DFT results

HSE06-D3(BJ)//r²SCAN+rVV10 predicts that the reaction O-H* + Si(NCO)4 → O-Si(NCO)3* + HNCO on methylated a-SiO<sub>2</sub> (SiOCH model) with 2.8 Si-CH<sub>3</sub> and 1.4 OH per nm² (1.45 nm² surface unit cell) (remark: not checked against measurements; one patch of a glass that a learned potential made; the slab may have a lower form) has a reaction energy (from the separated reactants to the adsorbed products) of -1.27 eV, a reaction energy (from the separated reactants to the separated products) of -0.80 eV, a reaction energy (from the separated reactants to the separated products, with the surface annealed) of -0.93 eV and a desorption energy of the gaseous product of 0.48 eV.

rev-vdW-DF2//r²SCAN+rVV10 predicts that the reaction [C4H9S]* + Cu(hfac)2 → hfac* + [C4H9S]Cu(hfac)* (Cu(hfac)2 = bis(hexafluoroacetylacetonato)copper) at a full inhibitor layer of butanethiol (bound by BuSH → C4H9S* + ½ H2; 6.1 per nm²) on bare (111) face of copper (1.48 nm² surface unit cell) (remark: not checked against measurements; a product has no bond to the surface, and might desorb; a surface atom is drawn up, over an unknown barrier) has a reaction energy (from the separated reactants to the adsorbed products) of 0.19 eV and a reaction energy (from the separated reactants to the separated products) of 2.87 eV.

rev-vdW-DF2//r²SCAN+rVV10 gives the reaction [C2H6N]* + Ru(EtCp)2 → EtCp* + [C2H6N]Ru(EtCp) (Ru(EtCp)2 = bis(ethylcyclopentadienyl)ruthenium) at a full inhibitor layer of (dimethylamino)trimethylsilane (bound by SiMe3(NMe2) → SiC3H9* + C2H6N*; 1.1 per nm²) on Ru(0001) with O adatoms occupying 25% of the hcp hollow sites in a (2×2) array (1.76 nm² surface unit cell) (remark: not checked against measurements; a structure isn't fully relaxed) a reaction energy (from the separated reactants to the separated products) of 2.91 eV.

rev-vdW-DF2//r²SCAN+rVV10 predicts that the reaction O-H* + MoCl5 → O-MoCl4* + HCl at a full inhibitor layer of (dimethylamino)trimethylsilane (bound by SiMe3(NMe2) + H* → SiC3H9* + C2H7N; 2.7 per nm²), less one molecule per cell, on OH-terminated a-MoO<sub>3</sub> (4.1 OH/nm²) as a model for molybdenum native oxide (1.46 nm² surface unit cell) (remark: not checked against measurements; one patch of a glass that a learned potential made) has a reaction energy (from the separated reactants to the separated products) of 0.09 eV.

HSE06-D3(BJ)//r²SCAN+rVV10 predicts that the reaction MoCl5 → MoCl4* + Cl* at a full inhibitor layer of bis(dimethylamino)dimethylsilane (bound by SiMe2(NMe2)2 + H* → SiC4H12N* + C2H7N; 1.7 per nm²), less one molecule per cell, on a-HfO<sub>2</sub> (6.7 OH/nm²) (1.19 nm² surface unit cell) (remark: not checked against measurements; in the adsorbed product the ligand only bridges to the surface; one patch of a glass that a learned potential made) has a reaction energy (from the separated reactants to the adsorbed products) of -2.39 eV.

HSE06-D3(BJ)//r²SCAN+rVV10 predicts that the reaction O-H* + Ru(tmm)(CO)3 → O-Ru(CO)3(tmm·H)* (Ru(tmm)(CO)3 = tricarbonyl(trimethylenemethane)ruthenium) at a full inhibitor layer of butylphosphonic acid (bound by BuPO3H2 → PC4H10O3* + H*; 2.8 per nm²) on wurtzite-type CoO(0001) surface with a bridging OH coverage of 5.7 nm⁻² (model of the native oxide of Co) (1.40 nm² surface unit cell) (remark: not checked against measurements; a product has no bond to the surface, and might desorb; a surface atom is drawn up, over an unknown barrier; other bonds change too) has a reaction energy (from the separated reactants to the adsorbed products) of -0.15 eV.

r²SCAN+rVV10 predicts that the reaction Mo(PhEt)2 → C16H19Mo* + H* (by C-H scission; Mo(PhEt)2 = bis(ethylbenzene)molybdenum) at a full inhibitor layer of butanethiol (bound by BuSH → C4H9S* + ½ H2; 6.1 per nm²), less one molecule per cell, on bare W(110) (1.48 nm² cell) (remark: not checked against measurements; a structure isn't fully relaxed; the reference layer relaxed to a lower form) has a reaction energy (from the separated reactants to the adsorbed products) of 0.71 eV.

RPBE//r²SCAN+rVV10 gives the reaction HfCp(OMe)3 → C8H13HfO3* + H* (by C-H scission; HfCp(OMe)3 = (cyclopentadienyl)trimethoxohafnium) on clean (001) surface of C54-type TiSi<sub>2</sub> (1.57 nm² surface unit cell) (remark: not checked against measurements; other bonds change too; the slab has a lower form) a reaction energy (from the separated reactants to the adsorbed products) of -0.59 eV.

ωB97M-V//r²SCAN+rVV10 gives the reaction Ru(cymene)(chd·H)* + H2 → Ru(chd·H)(H2)* + cymene (with the co-reactant's H-H bond parted) on hydroxylated monoclinic ZrO2(-111), with 4.5 bridging OH per nm², carrying the product of O-H* + Ru(cymene)(chd) → O-Ru(cymene)(chd·H)* (1.33 nm² surface unit cell) (remark: not checked against measurements) a reaction energy (from the separated reactants to the separated products) of 2.00 eV.

rev-vdW-DF2//r²SCAN+rVV10 gives the reaction RuO4 → RuO3* + O* at a full inhibitor layer of 1-hexyne (bound by BuCCH → C6H9* + ½ H2; 5.6 per nm²) on pristine TiN(100) (1.78 nm² surface unit cell) (remark: not checked against measurements; a surface atom is drawn up, over an unknown barrier; other bonds change too; the inhibitors move aside, over an unknown barrier) a reaction energy (from the separated reactants to the adsorbed products) of -5.15 eV.

HSE06-D3(BJ)//r²SCAN+rVV10 gives the reaction N-H* + MoCp2H2 → N-MoH2(C5H5)* + CpH (MoCp2H2 = bis(cyclopentadienyl)dihydridomolybdenum) at a full inhibitor layer of acetic acid (bound by AcOH + NH2* → C2H3O2* + NH3; 4.3 per nm²) on amorphous Si<sub>3</sub>N<sub>4</sub> with 4.3 NH<sub>2</sub> and 4.3 NH per 100 Å² of surface (1.16 nm² surface unit cell) (remark: not checked against measurements; its edge-sharing tetrahedra may be unusually reactive; one patch of a glass that a learned potential made; other bonds change too; the slab has a lower form) a reaction energy (from the separated reactants to the adsorbed products) of 1.34 eV and a reaction energy (from the separated reactants to the separated products) of 2.28 eV.

r²SCAN+rVV10 predicts that the reaction [C6H6N]H* + Ru(EtCp)2 → [C6H6N]Ru(EtCp)* + EtCpH (Ru(EtCp)2 = bis(ethylcyclopentadienyl)ruthenium) at a full inhibitor layer of aniline (bound by aniline → aniline*; 0.9 per nm²) on amorphous Al2O3 with 7.2 F per nm² (1.11 nm² cell) (remark: not checked against measurements; one patch of a glass that a learned potential made; the slab has a lower form) has a reaction energy (from the separated reactants to the adsorbed products) of 0.54 eV.